Crystal  Space group  System  Method  Remark  Result
the reaction Mo(CH2CHCH2)(CO)2* → Mo(CO)2* + CH2CHCH2* on Mo(110)  -  -  harmonic transition-state theory on RPBE//rev-vdW-DF2  the barrier may be too low, as DFT didn't follow the whole path  base-10 logarithm of the forward reaction rate constant in s⁻¹ at 200 °C 4.3; base-10 logarithm of the forward reaction rate constant in s⁻¹ at 300 °C 5.8; base-10 logarithm of the forward reaction rate constant in s⁻¹ at 400 °C 6.9; log10 of the site-normalized backward rate constant in s⁻¹ at unit coverages, 300 °C 4.0
hexagonal La2O3  -  Sc on the La site  DD-RSH-CAM  -  lowest stable charge state q -2 e
a-In-Ga-O (cation ratio In:Ga = 1:1)  -  O atom (neighbours Ga at 1.93 Å (which has 3 O), Ga at 1.93 Å (6 O), In at 2.19 Å (6 O); 3.29 Å from the defect) at an O vacancy holding one H (charge -1; as H on metal; the missing O was bonded to 3 In and 1 Ga; nearest metals Ga at 1.7 Å, In at 1.8 Å, In at 2.5 Å, Ga at 3.6 Å and Ga at 3.7 Å)  DFT (r2SCAN)  not checked against measurements; a learned potential made the glass; metals trap two of the electrons, and in HSE06 such forms are almost never as stable as charge +1; without the cell's charged background, about 0.2 eV higher per unit of positive charge; with the core hole its sign may differ  O 1s binding energy shift in the initial-state approximation, relative to the O mean in the pristine film -0.46 eV; initial-state O 1s core-level binding energy shift relative to the same atom in the defect-free structure -0.45 eV
second transition state in the aqueous oxidation of the Si-Si bond of Si(GeH3)2(OH)-SiH3 (a cluster model of SiGe) by peracetic acid  -  3 further explicit waters, etchant at 1 mol/L, multistep oxidation; at this point: Si-O forms, Si-Si breaks and O-O breaks  B3LYP-D4/C-PCM  -  silicon–silicon separation along the bond to the leaving group 2.399 Å; magnitude of the imaginary frequency ν‡ 408 cm⁻¹
the aqueous oxidation of the Si-H bond of Si(OSiH3)3-H (a cluster model of silicon's native oxide) by ClO⁻  -  3 further explicit waters, etchant at 1 mol/L, multistep oxidation  r2SCAN-D4/SMD//B3LYP-D4  this method missed its lab check  relative Gibbs energy of the pre-reactive complex (25 °C, separated reactants as zero) 38.0 kJ mol⁻¹; ΔG of TS1 for Si-O bond formation at 25 °C with respect to the separate reactants 40.2 kJ mol⁻¹; Gibbs free energy of the intermediate (adduct) relative to the separated reactants at 25 °C 26.5 kJ mol⁻¹; Gibbs energy of the second transition state relative to the separated reactants (H-O forms, Si-H breaks and O-Cl breaks, 25 °C) 27.5 kJ/mol; Gibbs free energy of the product complex relative to the separated reactants at 25 °C -404.2 kJ mol⁻¹
gaseous As(CF3)3  -  name: tris(trifluoromethyl)arsine  ωB97M-V//ωB97X-D3(BJ)  -  positive-ion energy change on relaxing from the neutral's geometry -0.82 eV
Si(111) covered by 1 ML Cl (one per top Si atom)  -  etch step (*Si)SiCl3 + *Si-Cl → *Si-*Si + SiCl4(g), where the two that stay were already bonded before the step (SiCl4 leaving, with a neighbour's Cl; once the site has reacted with 2 HCl), in-plane supercell area: 1.15 nm2  rev-vdW-DF2//r2SCAN+rVV10  r2SCAN+rVV10 missed its lab check on desorption; a better way to the gas may need less; includes the strain of a crowded layer  desorption energy of the product molecule 0.56 eV
OH-terminated α-cristobalite SiO2(101) bearing 4.9 single Si–OH groups per square nanometer  -  surface O atom (bonded to Si, and to Al of the adsorbate; 0.3 Å below the adsorbate-free surface's top heavy atom) beside reacted Al(NEt2)3 (turned into C12H31AlN3 (with H from the slab, on O)), surface concentration Γ = 0.61 nm⁻²  r2SCAN+rVV10  other products may be lower  r(O-Si) 1.59 Å; bond length between surface O and adsorbate Al 1.75 Å
SiH2Cl2(ads) → SiH2Cl(ads) + Cl(ads) on HfSi(210) (Si termination, b < c < a setting)  -  -  RPBE//rev-vdW-DF2  it probably has a faster way to split  reaction barrier measured from the adsorbed reactant 0.09 eV; transition-state energy relative to the gas-phase reactant -0.56 eV
pristine Pt(111)  -  reaction HfCl4 → HfCl3* + Cl* at a full inhibitor layer of acetic acid (bound by AcOH → C2H3O2* + ½ H2; 7.2 per nm²), 1.67 nm² surface unit cell, gas-phase pressure of 10 Pa  transition-state theory on rev-vdW-DF2//r2SCAN+rVV10  not checked against measurements; a higher saddle may lie on the way; from a constrained structure, not a true saddle; includes a rearrangement of the surface; the inhibitors move aside, over an unknown barrier; the top may be a constrained point on the way into the layer; with estimated vibrations  log10 of the net rate per site in s⁻¹ at 150 °C, for this reaction in the absence of competing ones -4.9; log10 of the net rate per site in s⁻¹ at 250 °C, for this reaction in the absence of competing ones -4.1; log10 of the net rate per site in s⁻¹ at 350 °C, for this reaction in the absence of competing ones -3.5
2L-SnSe2 (antiparallel, AbC AcB → AbC BaC sliding)  -  -4% equibiaxial strain, bottom-up stacking notation, uppercase anions  optB86b-vdW  not checked against measurements; sensitive to the choice of valence shells  EDW (shear wall, FK model) 0.750 eV/nm; line energy of a tensile domain wall in the Frenkel-Kontorova model 1.275 eV/nm; FK-model width of a tensile domain boundary 6.25 nm
HfO2  Pca21  N on O's site next to a vacancy of O, in the lowest form on its migration path  DFT-PBEsol  a rival form or path lies close; not checked against measurements  defect relaxation volume in charge state -1 at EF = E_VBM 0.3 Å3; relaxation volume of the defect with charge -1, electron chemical potential at the CBM -1.5 Å3
HfO2:Ca (Pca2₁, 3.12% cation-site substitution, 1.56% of O sites vacant for charge balance)  -  σ = 0, Hf31CaO63 SQS (one configuration), lowest path found for P reversal of 32 f.u., no constraint on the path  r2SCAN+rVV10  not checked against measurements  ΔEsw (switching barrier) 56.2 meV per formula unit
CoOI → CoI + O (gas phase)  -  -  r2SCAN-D4//ωB97X-D3(BJ)  not checked against measurements  ΔE_diss(0 K) 4.73 eV
single Bi adatom on a free-standing pristine 1H-MoTe2 monolayer  -  adsorption site, 63-atom periodic sheet  r2SCAN+rVV10  -  energy of the highest occupied state referenced to the atom-side vacuum level -4.87 eV; energy of the lowest unoccupied state referenced to the atom-side vacuum level -3.87 eV
the reaction NH3* + Cl* → NH2* + HCl* on Al/Co-terminated CoAl(110)  -  -  RPBE//rev-vdW-DF2  not checked against measurements  reaction energy with each species adsorbed separately 1.41 eV